Simulation summary

At the PBEsol + non-self-consistent spin-orbit coupling on rescaled r²SCAN geometries level, a self-supporting film (orientation (110), thickness 0.84 nm) of orthorhombic ZrSi2 (Cmcm) (atomic layers: 14, termination: Si on both faces, as-cut spacing to next Si layer: 0.37 Å, temperature: 300 K, transport direction: [001]) (remark: not checked against measurements) shows a ballistic conductance per width (Fermi level shifted by -0.2 eV) of 4.73 G₀/nm, a ballistic conductance per width (Fermi level shifted by -0.1 eV) of 3.88 G₀/nm, a ballistic conductance per width (Fermi level shifted by +0.1 eV) of 4.59 G₀/nm and a ballistic conductance per width (Fermi level shifted by +0.2 eV) of 3.63 G₀/nm.
According to RPBE on rescaled r²SCAN geometries, a self-supporting film (orientation (111), thickness 0.69 nm) of cubic Al (Fm-3m) (3-atomic-layer film with current flowing along [1-21] at 300 K) (remark: not checked against measurements) has a ballistic conductance per width of 12.0 G₀/nm, a ballistic conductance per cross-sectional area of 1.32 ×10¹⁵ S/m² and a ratio to the bulk's ballistic conductance per area of 0.889.
At the PBEsol on rescaled r²SCAN geometries level, a free-standing 2.2 nm thick (110) film of Os2Al3 (I4/mmm) (10 atomic layers, 300 K, current along [1-10]) (remark: not checked against measurements) shows a ballistic conductance per width of 14.6 G₀/nm, a ballistic conductance per cross-sectional area of 0.516 ×10¹⁵ S/m², a ratio to the bulk's ballistic conductance per area of 0.891 and a ratio to the bulk's conductivity (at the same constant relaxation time) of 0.513.
At the RPBE on rescaled r²SCAN geometries level, a self-supporting film (orientation (100), thickness 0.66 nm) of cubic CoSi (P2_13) (12 atomic planes, top and bottom Co/Si-terminated and truncated 0.87 Å above the next Co/Si plane, ordered Cl adatoms on the top face at a coverage of 5.2 nm⁻², 300 K, in-plane transport along the better-conducting <100> axis) (remark: not checked against measurements; a lower magnetic state may have been missed; functionals differ widely on its moments) shows a ballistic conductance per width of 2.25 G₀/nm, a ballistic conductance per cross-sectional area of 0.261 ×10¹⁵ S/m², a ratio to the bulk's ballistic conductance per area of 3.47, a ratio to the bulk's conductivity (at the same constant relaxation time) of 2.61 and a share of the ballistic conductance in the majority spin channel of 77 %.
According to RPBE on rescaled r²SCAN geometries, a self-supporting film (orientation (111), thickness 0.49 nm) of cubic Nb3Al (Pm-3n) (7-atomic-layer slab, Al termination on both surfaces, 300 K, current ∥ [1-21]) (remark: not checked against measurements; very sensitive to the Fermi level) has a ballistic conductance per width (Fermi level shifted by -0.2 eV) of 3.67 G₀/nm, a ballistic conductance per width (Fermi level shifted by -0.1 eV) of 4.16 G₀/nm, a ballistic conductance per width (Fermi level shifted by +0.1 eV) of 2.18 G₀/nm and a ballistic conductance per width (Fermi level shifted by +0.2 eV) of 2.64 G₀/nm.
According to DFT (r2SCAN), a self-supporting film (orientation (110), thickness 1.43 nm) of cubic ScAl (Pm-3m) (6-atomic-layer film with current flowing along [001] at 300 K) (remark: not checked against measurements) has a ballistic conductance per width (Fermi level shifted by -0.2 eV) of 6.24 G₀/nm, a ballistic conductance per width (Fermi level shifted by -0.1 eV) of 6.38 G₀/nm, a ballistic conductance per width (Fermi level shifted by +0.1 eV) of 7.59 G₀/nm and a ballistic conductance per width (Fermi level shifted by +0.2 eV) of 8.03 G₀/nm.
At the PBEsol on rescaled r²SCAN geometries level, a self-supporting film (orientation (0001), thickness 2.08 nm) of trigonal Pt2Al3 (P-3m1) ([1-100] transport at 300 K, 20 atomic layers, two Al-terminated surfaces with an as-cut outer Al–Pt interlayer distance of 0.97 Å) (remark: not checked against measurements) shows a ballistic conductance per width (Fermi level shifted by -0.2 eV) of 13.9 G₀/nm, a ballistic conductance per width (Fermi level shifted by -0.1 eV) of 13.1 G₀/nm, a ballistic conductance per width (Fermi level shifted by +0.1 eV) of 11.6 G₀/nm and a ballistic conductance per width (Fermi level shifted by +0.2 eV) of 10.9 G₀/nm.
According to PBEsol on rescaled r²SCAN geometries, a self-supporting film (orientation (111), thickness 1.16 nm) of tetragonal TiAl (P4/mmm) (5 atomic monolayers, 300 K, J ∥ [1-10], 4-atom cell indexing) (remark: not checked against measurements) has a ballistic conductance per width (Fermi level shifted by -0.2 eV) of 9.35 G₀/nm, a ballistic conductance per width (Fermi level shifted by -0.1 eV) of 9.19 G₀/nm, a ballistic conductance per width (Fermi level shifted by +0.1 eV) of 8.64 G₀/nm and a ballistic conductance per width (Fermi level shifted by +0.2 eV) of 8.13 G₀/nm.
According to RPBE on rescaled r²SCAN geometries, a self-supporting film (orientation (100), thickness 1.34 nm) of cubic TaC (Fm-3m) (6-atomic-layer film with current flowing along [001] at 300 K) (remark: not checked against measurements) has a ballistic conductance per width (Fermi level shifted by -0.2 eV) of 14.4 G₀/nm, a ballistic conductance per width (Fermi level shifted by -0.1 eV) of 14.7 G₀/nm, a ballistic conductance per width (Fermi level shifted by +0.1 eV) of 15.2 G₀/nm and a ballistic conductance per width (Fermi level shifted by +0.2 eV) of 16.5 G₀/nm.
At the PBEsol on rescaled r²SCAN geometries level, a self-supporting film (orientation (112), thickness 1.13 nm) of tetragonal NbAs (I4_1md) (asymmetric slab of 10 atomic layers, ordered F adlayer of 3.2 atoms/nm² on the Nb-terminated top surface, T = 300 K, transport along [1-10]) (remark: not checked against measurements; functionals differ widely on its moments) shows a ballistic conductance per width of 3.08 G₀/nm, a ballistic conductance per cross-sectional area of 0.213 ×10¹⁵ S/m², a ratio to the bulk's ballistic conductance per area of 3.46, a ratio to the bulk's conductivity (at the same constant relaxation time) of 1.35 and a ratio to the clean film's ballistic conductance (along the same crystal direction) of 0.866.
At the PBEsol on rescaled r²SCAN geometries level, a self-supporting film (orientation (001), thickness 1.82 nm) of orthorhombic HfSi2 (Cmcm) (10-atomic-layer film with current flowing along [1-10] at 300 K) (remark: not checked against measurements) shows a ballistic conductance per width of 4.33 G₀/nm, a ballistic conductance per cross-sectional area of 0.185 ×10¹⁵ S/m², a ratio to the bulk's ballistic conductance per area of 0.717 and a ratio to the bulk's conductivity (at the same constant relaxation time) of 0.470.
According to PBEsol + non-self-consistent spin-orbit coupling on rescaled r²SCAN geometries, a self-supporting film (orientation (0001), thickness 0.71 nm) of hexagonal WC (P-6m2) (5 atomic planes, W termination on each side, ordered N adsorption on the top surface at 6.8 atoms nm⁻², [1-100] transport at 300 K) (remark: not checked against measurements) has a ballistic conductance per width (Fermi level shifted by -0.2 eV) of 6.67 G₀/nm, a ballistic conductance per width (Fermi level shifted by -0.1 eV) of 6.47 G₀/nm, a ballistic conductance per width (Fermi level shifted by +0.1 eV) of 4.87 G₀/nm and a ballistic conductance per width (Fermi level shifted by +0.2 eV) of 4.17 G₀/nm.
At the DFT (r2SCAN) level, a free-standing 1.28 nm thick (100) film of NiSi (Pnma) (20 atomic layers, both faces Si-terminated and cut 0.87 Å above the next Ni layer, with 5.4 Cl atoms/nm² adsorbed in an ordered layer on the top face, 300 K, current along [001]) (remark: not checked against measurements) shows a ballistic conductance per width (Fermi level shifted by -0.2 eV) of 5.57 G₀/nm, a ballistic conductance per width (Fermi level shifted by -0.1 eV) of 5.02 G₀/nm, a ballistic conductance per width (Fermi level shifted by +0.1 eV) of 5.39 G₀/nm and a ballistic conductance per width (Fermi level shifted by +0.2 eV) of 6.40 G₀/nm.
According to DFT (r2SCAN), a self-supporting film (orientation (100), thickness 0.49 nm) of cubic PtAl2 (Fm-3m) (3-atomic-layer slab, Al termination on both surfaces, 300 K, current ∥ [001]) (remark: not checked against measurements) has a ballistic conductance per width (Fermi level shifted by -0.2 eV) of 4.65 G₀/nm, a ballistic conductance per width (Fermi level shifted by -0.1 eV) of 4.66 G₀/nm, a ballistic conductance per width (Fermi level shifted by +0.1 eV) of 4.47 G₀/nm and a ballistic conductance per width (Fermi level shifted by +0.2 eV) of 4.32 G₀/nm.
According to DFT (r2SCAN), a self-supporting film (orientation (112), thickness 1.37 nm) of tetragonal Al3Ti (I4/mmm) (D0_22, 6 atomic layers thick, T = 300 K, transport along [11-1]) (remark: not checked against measurements; magnetic here, unlike the bulk, perhaps spuriously; functionals differ widely on its moments) has a ballistic conductance per width of 5.59 G₀/nm, a ballistic conductance per cross-sectional area of 0.316 ×10¹⁵ S/m², a ratio to the bulk's ballistic conductance per area of 0.612, a ratio to the bulk's conductivity (at the same constant relaxation time) of 0.359 and a share of the ballistic conductance in the majority spin channel of 49 %.
According to PBEsol on rescaled r²SCAN geometries, a self-supporting film (orientation (111), thickness 1.19 nm) of cubic Au (Fm-3m) (5 atomic layers thick, top surface covered by an ordered oxygen overlayer at 6.8 atoms nm⁻², T = 300 K, current ∥ [1-21]) (remark: not checked against measurements; partly reconstructed from the ideal cut) has a ballistic conductance per width of 9.73 G₀/nm, a ballistic conductance per cross-sectional area of 0.640 ×10¹⁵ S/m², a ratio to the bulk's ballistic conductance per area of 0.724, a ratio to the bulk's conductivity (at the same constant relaxation time) of 0.560 and a ratio to the clean film's ballistic conductance (along the same crystal direction) of 0.738.
At the RPBE on rescaled r²SCAN geometries level, a self-supporting film (orientation (110), thickness 1.14 nm) of cubic Cu (Fm-3m) (9 atomic layers thick, top surface covered by an ordered oxygen overlayer at 5.5 atoms nm⁻², T = 300 K, current ∥ [1-10]) (remark: not checked against measurements) shows a ballistic conductance per width (Fermi level shifted by -0.2 eV) of 8.09 G₀/nm, a ballistic conductance per width (Fermi level shifted by -0.1 eV) of 8.80 G₀/nm, a ballistic conductance per width (Fermi level shifted by +0.1 eV) of 10.1 G₀/nm and a ballistic conductance per width (Fermi level shifted by +0.2 eV) of 10.3 G₀/nm.
According to PBEsol on rescaled r²SCAN geometries, a self-supporting film (orientation (100), thickness 1.76 nm) of cubic TaN (Fm-3m) (8-atomic-layer film with current flowing along [011] at 300 K) (remark: not checked against measurements) has a ballistic conductance per width (Fermi level shifted by -0.2 eV) of 27.3 G₀/nm, a ballistic conductance per width (Fermi level shifted by -0.1 eV) of 27.3 G₀/nm, a ballistic conductance per width (Fermi level shifted by +0.1 eV) of 27.6 G₀/nm and a ballistic conductance per width (Fermi level shifted by +0.2 eV) of 27.5 G₀/nm.
At the RPBE on rescaled r²SCAN geometries level, a self-supporting film (orientation (0001), thickness 1.05 nm) of hexagonal VSi2 (P6_222) (5-atomic-layer film with current flowing along [10-10] at 300 K) (remark: not checked against measurements) shows a ballistic conductance per width of 4.99 G₀/nm, a ballistic conductance per cross-sectional area of 0.363 ×10¹⁵ S/m², a ratio to the bulk's ballistic conductance per area of 0.885, a ratio to the bulk's conductivity (at the same constant relaxation time) of 0.985 and a share of the ballistic conductance in the majority spin channel of 41 %.
According to RPBE on rescaled r²SCAN geometries, a free-standing 3.14 nm thick (001) film of IrSi (Pnma) (40 atomic layers, both faces Si-terminated and cut 0.89 Å above the next Ir layer, 300 K, current along [010]) (remark: not checked against measurements) has a ballistic conductance per width of 26.1 G₀/nm, a ballistic conductance per cross-sectional area of 0.638 ×10¹⁵ S/m², a ratio to the bulk's ballistic conductance per area of 0.944 and a ratio to the bulk's conductivity (at the same constant relaxation time) of 0.823.
According to PBEsol + non-self-consistent spin-orbit coupling on rescaled r²SCAN geometries, a self-supporting film (orientation (11-20), thickness 0.65 nm) of hexagonal MoP (P-6m2) (4 atomic layers thick, top surface covered by an ordered oxygen overlayer at 5.6 atoms nm⁻², T = 300 K, current ∥ [0001]) (remark: not checked against measurements; a lower magnetic state may have been missed; functionals differ widely on its moments) has a ballistic conductance per width of 4.10 G₀/nm, a ballistic conductance per cross-sectional area of 0.494 ×10¹⁵ S/m², a ratio to the bulk's ballistic conductance per area of 0.652, a ratio to the bulk's conductivity (at the same constant relaxation time) of 0.352 and a ratio to the clean film's ballistic conductance (along the same crystal direction) of 0.752.
At the PBEsol on rescaled r²SCAN geometries level, a self-supporting film (orientation (110), thickness 1.13 nm) of cubic CoSi2 (Fm-3m) (6 atomic layers thick, top surface covered by an ordered nitrogen overlayer at 5 atoms nm⁻², T = 300 K, current ∥ [1-10]) (remark: not checked against measurements) shows a ballistic conductance per width (Fermi level shifted by -0.2 eV) of 8.32 G₀/nm, a ballistic conductance per width (Fermi level shifted by -0.1 eV) of 7.62 G₀/nm, a ballistic conductance per width (Fermi level shifted by +0.1 eV) of 7.44 G₀/nm and a ballistic conductance per width (Fermi level shifted by +0.2 eV) of 7.86 G₀/nm.
At the RPBE on rescaled r²SCAN geometries level, a free-standing 0.35 nm thick (111) film of AuAl2 (Fm-3m) (3 atomic layers, both faces Al-terminated and cut 0.87 Å above the next Au layer, 300 K, current along [1-21]) (remark: not checked against measurements) shows a ballistic conductance per width (Fermi level shifted by -0.2 eV) of 4.44 G₀/nm, a ballistic conductance per width (Fermi level shifted by -0.1 eV) of 4.44 G₀/nm, a ballistic conductance per width (Fermi level shifted by +0.1 eV) of 4.20 G₀/nm and a ballistic conductance per width (Fermi level shifted by +0.2 eV) of 3.72 G₀/nm.
At the DFT (r2SCAN) level, a self-supporting film (orientation (100), thickness 3.15 nm) of cubic OsAl (Pm-3m) (21-atomic-layer slab, Al termination on both surfaces, 300 K, current ∥ [010]) (remark: not checked against measurements) shows a ballistic conductance per width of 45.4 G₀/nm, a ballistic conductance per cross-sectional area of 1.12 ×10¹⁵ S/m², a ratio to the bulk's ballistic conductance per area of 0.888 and a ratio to the bulk's conductivity (at the same constant relaxation time) of 0.808.